First-principles data

S-site Sb in Ti₂N₂S (P6₃/mmc, No. 194) (1/6 substitution) was studied in DFT-PBEsol, where its density of states N(E) averaged over approximately EF ± 0.4 eV equals 0.186 states/eV per atom.
The (010) surface of LaCo2Zn5 (Immm) (3.6 Å film) was studied in DFT (LDA) (remark: doubtful: it includes the strain energy of another functional's geometry), where its surface energy γ equals 1.47 J m⁻².
Within OFR2, TiMoSiC3 (P3m1) is found to have a density of states N(E) averaged over approximately EF ± 0.4 eV of 0.240 states/eV per atom.
Co₄In₄Sn₂BiSb (Pm, No. 6) was studied in DFT-r2SCAN, where its mean atomic volume equals 19.8 Å^3/atom.
Within DFT-r2SCAN, the (100) surface of AlB2P2As (I-4m2) (5.2 Å film) (remark: doubtful: the cell's symmetry or starting geometry may have kept it from a lower structure) is found to have a film thickness measured between the outermost atomic centers of 3.956 Å.
Within DFT (LDA), MgRh₃In₂ (P3̄m1, No. 164) (remark: doubtful: it includes the strain energy of another functional's geometry) is found to have a heat of formation of -0.50 eV atom⁻¹.
The (110) surface of ScZrRuGa (P4mm) (6.9 Å film) was studied in DFT-r2SCAN, where its computed E_gap equals 0.00 eV.
Within DFT-r2SCAN, Mg-site Li (site 1 of 2) in Mg₂HfZrN₄ (P2/m, No. 10) (1/8 substitution) is found to have a substitutional energy of 2.23 eV.
the BaAg₂GaGe(100) surface (P4/nmm, No. 129) (9.1-Å-thick slab) was studied in PET-OMAD-S (machine-learned potential), where its surface energy γ equals 0.74 J m⁻².
Within r2SCAN+D3(BJ), F substituting for S in HfTaSSe3 (P3m1) (1 in 4) is found to have a length of lattice vector a of 3.588 Å, a c lattice constant of 12.28 Å, a mean distance between the dopant and its 3 nearest neighbours of 2.500 Å and a volumetric strain based on volume per atom of -0.086 %.
Within SCAN, a neutral Ba vacancy in Ba2TiSnO6 (Fm-3m) (30-atom cell) (remark: doubtful) is found to have a total spin magnetic moment of the cell of 1.992 Bohr magnetons.
Within DFT-PBEsol, Ba-site Sr in BaV₃O₈ (P2₁/m, No. 11) (1/4 substitution) is found to have a total spin magnetic moment of the cell of 4 Bohr magnetons and a largest single-site spin moment (m_max) of 0.575 Bohr magnetons.
Within BLYP, α-CsReO4 (I41/amd) is found to have a computed E_gap of 4.32 eV.
Au substituting for Si in SrSiO3 (Pm-3m) (1 in 8) was studied in BLYP+D3(BJ) (remark: doubtful: it includes the strain energy of another functional's geometry), where its substitutional energy equals 11.09 eV.
Within DFT-PBEsol, Au-site Ag (next to 1 Au, 4 Bi, 4 Cu and 1 Sn) in Au₂Cu₂SnBi (I4mm, No. 107) (1/10 substitution) is found to have a substitutional energy of 0.34 eV.
Within DFT-r2SCAN, a neutral Cs vacancy in Cs2PbF6 (P-3m1) (27-atom cell, from the pure elements) is found to have a defect formation energy of 8.06 eV.
A neutral Ge vacancy (4-fold site) in Sr₂ZnGa₄Ge₃ (P4̄m2, No. 115) (supercell size: 40 atoms, reference: pure elements) was studied in DFT-r2SCAN, where its defect formation energy equals 0.20 eV.
Ag₂Al₂STe₃ (C2, No. 5) was studied in DFT-r2SCAN, where its heat of formation equals -0.54 eV atom⁻¹.
The (100) surface of Ga3NAsSb (Imm2) (5.6 Å film) was studied in r2SCAN+SOC (remark: doubtful: the gap is so narrow that the bands may be crossed or inverted), where its computed smallest valence-to-conduction band gap at the same k-point equals 0.177 eV.
A neutral Cu antisite on the Ni site in NiCu₅ (Amm2, No. 38) (supercell size: 36 atoms, chemical potential limit: Ni-rich) was studied in r2SCAN+rVV10, where its defect formation energy equals -0.18 eV.
Within DFT-HSE06, WMoIrRh (Pmmm) is found to have a density of states N(E) averaged over approximately EF ± 0.4 eV of 0.387 states/eV per atom.
Within DFT-HSE06, Au substituting for Hg in Ba2Hg (I4/mmm) (1 in 9) is found to have a substitutional energy of -0.11 eV.
SrMg2Cu2Sn2 (R-3m) was studied in DFT-PBEsol (remark: without LO-TO splitting), where its ω_max(Γ) equals 252 cm⁻¹.
As-site S (site 4 of 4) in Ga₃Al₂PAs₄ (P1, No. 1) (1/12 substitution) was studied in DFT-HSE06 (remark: doubtful: it includes the strain energy of another functional's geometry), where its substitutional energy equals 0.87 eV.
Within OFR2, vanadium-site Ge in wakefieldite (YVO₄) (1/6 substitution) (remark: doubtful: it includes the strain energy of another functional's geometry) is found to have a substitutional energy of 5.40 eV.
Within DFT-PBEsol, the InPO₄(100) surface (I4̄, No. 82) (5.2-Å-thick slab) is found to have a valence band maximum below the vacuum level of 8.12 eV.
A neutral Sc-on-Rh antisite (next to 6 Ga, 6 Rh and 2 Sc) in ScRh4Ga3 (Pmmm) (32-atom cell, from the pure elements) was studied in mBEEF (remark: doubtful: it includes the strain energy of another functional's geometry), where its defect formation energy equals 1.48 eV.
Within DFT-HSE06, the TlInTiF₆(010) surface (Cm, No. 8) (6.0-Å-thick slab) is found to have a surface energy γ of 0.05 J m⁻².
Within DFT-r2SCAN, a neutral Y vacancy in LaYBiTe (R3m) (52-atom cell, from the pure elements) is found to have a defect formation energy of 1.79 eV.
Within DFT-r2SCAN, TiTaAlN (P6̄m2, No. 187) is found to have a heat of formation of -1.04 eV atom⁻¹.
Within DFT-HSE06, LaPt₄CuGa₂ (R3̄m, No. 166) is found to have a density of states N(E) averaged over approximately EF ± 0.2 eV of 0.324 states/eV per atom.
Cd₃ZnHgSeTe₄ (Pm, No. 6) was studied in B1WC, where its computed E_gap equals 1.04 eV.